{"formula": "BiPoBr", "sg": "P3m1", "xc": "r2SCAN+rVV10 shifted to the HSE06 gap", "refractive index for 589 nm light polarised normal to the c axis": 4.65, "nc(589 nm)": 3.82}
{"formula": "Li5Mn2Fe3O10", "sg": "P-1", "xc": "r2SCAN+U shifted to the HSE06 gap", "refractive index at 589 nm in a direction 33° from the b axis": 2.17, "n (λ = 589 nm, E at 30° to c)": 2.22, "n (λ = 589 nm, E at 39° to a)": 2.31}
{"formula": "C₉H₄FeN₂O₄", "sg": "P2₁/c, monoclinic", "xc": "r2SCAN+rVV10 shifted to the HSE06 gap", "n (λ = 589 nm, E at 14° to c)": 1.70, "refractive index at 589 nm for light polarized along b": 1.84, "n (λ = 589 nm, E at 46° to a)": 2.05}
{"formula": "Cs₂K₂Cd₃O₅", "sg": "P1̄, triclinic", "xc": "r2SCAN shifted to the HSE06 gap", "refractive index at 589 nm in a direction 19° from the b axis": 1.97, "n (λ = 589 nm, E at 43° to a)": 2.02, "n (λ = 589 nm, E at 30° to c)": 2.04}
{"formula": "iridium(III) bromide", "sg": "P3̄1m, trigonal", "xc": "r2SCAN+rVV10 shifted to the HSE06 gap", "refractive index for 589 nm light polarised normal to the c axis": 2.56, "nc(589 nm)": 2.31}
{"formula": "LiAgGeO3", "sg": "Pnma", "xc": "r2SCAN shifted to the HSE06 gap", "n (E ∥ a, λ = 589 nm)": 2.07, "refractive index at 589 nm for light polarized along b": 2.19, "nc(589 nm)": 2.13}
{"formula": "Tl₂FeSnF₆", "sg": "Pmmn, orthorhombic", "xc": "r2SCAN+U shifted to the HSE06 gap", "n (E ∥ a, λ = 589 nm)": 1.95, "refractive index at 589 nm for light polarized along b": 1.93, "nc(589 nm)": 1.85}
{"formula": "TmAgS₂", "sg": "I4₁md, tetragonal", "xc": "r2SCAN shifted to the HSE06 gap", "refractive index for 589 nm light polarised normal to the c axis": 2.76, "nc(589 nm)": 2.64}
{"formula": "KGaP2S7", "sg": "C2", "xc": "r2SCAN shifted to the HSE06 gap", "RI at 589 nm (close to the ab-plane normal)": 2.24, "refractive index at 589 nm for light polarized along b": 2.38, "n (λ = 589 nm, E at 3° to a)": 2.42}
{"formula": "Bi₂NiTiO₆", "sg": "R3, rhombohedral", "xc": "r2SCAN+U shifted to the HSE06 gap", "refractive index for 589 nm light polarised normal to the c axis": 2.59, "nc(589 nm)": 2.47}
{"formula": "C16H10N4O5", "sg": "C2/c", "xc": "r2SCAN+rVV10 shifted to the HSE06 gap", "n (λ = 589 nm, E at 28° to a)": 1.68, "refractive index at 589 nm for light polarized along b": 2.06, "n (λ = 589 nm, E at 46° to c)": 2.25}
{"formula": "C5H11CuNO7S", "sg": "P21", "xc": "r2SCAN+rVV10 shifted to the HSE06 gap", "n (λ = 589 nm, E at 28° to a)": 1.65, "refractive index at 589 nm for light polarized along b": 1.67, "n (λ = 589 nm, E at 41° to c)": 1.71}
{"formula": "Ca₂BiFeO₆", "sg": "C2/m, monoclinic", "xc": "r2SCAN+U shifted to the HSE06 gap", "n (λ = 589 nm, E at 43° to a)": 2.38, "n (λ = 589 nm, E at 52° to a)": 2.42, "n (λ = 589 nm, E at 42° to c)": 2.48}
{"formula": "KPb₂Br₅", "sg": "I4/mcm, tetragonal", "xc": "r2SCAN+rVV10 shifted to the HSE06 gap", "refractive index for 589 nm light polarised normal to the c axis": 2.33, "nc(589 nm)": 2.26, "experiment": "KPb2Br5 (monoclinic, P21/c): refractive index 2.247 (at 630 nm, greatest principal value)"}
{"formula": "C12H9ClN2O4S", "sg": "Cc", "xc": "r2SCAN+rVV10 shifted to the HSE06 gap", "n (λ = 589 nm, E at 45° to a)": 1.61, "refractive index at 589 nm for light polarized along b": 2.01, "n (λ = 589 nm, E at 38° to c)": 2.02}
{"formula": "CsTl₂OsCl₈", "sg": "P2/m, monoclinic", "xc": "r2SCAN+rVV10 shifted to the HSE06 gap", "n (λ = 589 nm, E at 50° to c)": 1.25, "refractive index at 589 nm for light polarized along b": 1.89, "n (λ = 589 nm, E at 29° to a)": 2.20}